Calculated properties

Compound, Case, Theory, Remark, Result
SiO2(101) (α-cristobalite) with a surface hydroxyl density of 4.9 nm⁻² in the form of single silanols, "etch step (*NH)3SiF + HF(g) + H2O(g) → (*NH)2SiF2 + *NH2 + H2O(g) (HF breaking the Si-N back bond, with H2O as the proton's relay; NH in place of three of the site's O neighbours), 1.63 nm² cell", ωB97M-V//r2SCAN+rVV10, not checked against measurements, "ΔEco-ads of the two molecules prior to reaction (negative means binding) -1.19 eV; energy of the separated products relative to the separated reactants, at the most favourable site found -0.67 eV; energy change from the separated reactants to the products as adsorbed, desorption not included -1.04 eV"
amorphous Si3N4 surface terminated with 4.3 NH2 and 4.3 NH per nm², "etch step (*N)3SiF + HF(g) + H2O(g) → (*N)2SiF2 + *NH + H2O(g) (HF breaking the Si-N back bond, with H2O as the proton's relay), at the Si that starts bonded to F at 1.61, N at 1.74, N at 1.74 and N at 1.75 Å, whose 1.74 Å bond breaks, 1.16 nm² cell", r2SCAN+rVV10, "not checked against measurements; one patch of a glass that a learned potential made; one site of one small amorphous model; the surface is metastable, as it has a lower form", pre-reaction coadsorption energy of the two molecules (negative values indicate binding) -1.34 eV
hydrogen-passivated Si0.5Ge0.5(100)-2×1 surface with a single H bonded to every dimer atom, "etch step (*Si)2SiF2 + HF(g) + H2O(g) → (*Si)SiF3 + *SiH + H2O(g) (HF breaking the Si-Si back bond, with H2O as the proton's relay; once the site has reacted with 1 HF), at the Si that starts bonded to F at 1.60, F at 1.61, Si at 2.34 and Si at 2.35 Å, whose 2.35 Å bond breaks, 1.22 nm² cell", RPBE//r2SCAN+rVV10, not checked against measurements; one random arrangement of the alloy, pre-reaction coadsorption energy of the two molecules (negative values indicate binding) -0.14 eV; ΔE_rxn with reactants and products at infinite separation -0.77 eV; energy of reaction from infinitely separated reactants to surface-bound products prior to desorption -0.60 eV; desorption energy E_des of the volatile product -0.17 eV
Si(111) whose top-layer Si atoms each carry one H, "etch step (*Si)Ge(OH)3 + HF(g) + H2O(g) → *SiH + GeF(OH)3(g) + H2O(g) (HF breaking the last Ge-Si back bond, with H2O as the proton's relay), 1.15 nm² cell", HSE06-D3(BJ)//r2SCAN+rVV10, not checked against measurements, "ΔEco-ads of the two molecules prior to reaction (negative means binding) -1.11 eV; ΔE (separated reactants → separated products) 0.17 eV; energy change from the separated reactants to the products as adsorbed, desorption not included -0.61 eV; ΔE_des for both gaseous products 0.78 eV"